Simulation summary

Task: estimate the r2SCAN+rVV10 result for orthorhombic C14H8Se2 in Pbca, #61 (under an applied pressure of 2 GPa).
Answer: calculated bandgap 2.40 eV

Q: What does PBE0 give for EuHCl in P4/nmm (+1% uniaxial strain along [110])?
A: The calculated bandgap is 2.73 eV.

Task: estimate the PBEsol result for monoclinic GeSnO4 in C2, #5 (under an applied pressure of 5 GPa).
Answer: calculated bandgap 1.36 eV

Task: estimate the HSE06 result for hexagonal Ir2Te in P63/mmc, #194 (cell parameters taken from Pt2Te).
Answer: calculated bandgap 0.00 eV

Q: What does HISS give for hexagonal ZnSe in P63mc, #186 ([11-20] axis strained uniaxially by -2.4%)?
A: The calculated bandgap is 2.87 eV.
As measured, unstrained ZnSe (F-43m) has a band gap of 2.58 eV (298 K).

Q: What does rMS-RPBEl give for ZrTeSe in P-3m1 (on the lattice of PdTeSe)?
A: The calculated bandgap is 0.00 eV.

Task: estimate the DD-RSH-CAM result for orthorhombic LiSb3O4Br2 in Amm2, #38 ((100) plane strained biaxially by +2%, remaining dimensions unchanged).
Answer: calculated bandgap 3.02 eV

Task: estimate the PBE0 result for monoclinic YNbS4 in C2/c, #15.
Answer: calculated bandgap 1.65 eV

Task: estimate the HSE06 result for Pb2SnS3 in Amm2 (-1.5% uniaxial strain along [001], other dimensions held).
Answer: calculated bandgap 1.22 eV

Q: What does r2SCAN+rVV10 give for tetragonal CrPt4CoP in P4/mmm, #123?
A: The calculated bandgap is 0.00 eV.

Q: What does optPBE-vdW give for cubic Pd2CuSn in Fm-3m, #225 (under an applied pressure of 4 GPa)?
A: The calculated bandgap is 0.00 eV.

Q: What does HSE06 give for tetragonal Ta2MnPd9 in I4/mmm, #139 ([100] axis strained uniaxially by -1.2%) (remark: not the ground state)?
A: The calculated bandgap is 0.00 eV.